scheelite-type SrMoO4 (space group I4_1/a, no. 88) by r2SCAN+U → formation energy from the elements -2.68 eV/atom; vs expt.: formation enthalpy = -1544 kJ/mol
rhombohedral Li6CuGa2 (space group R-3m, no. 166) by r2SCAN → formation energy from the elements -0.20 eV/atom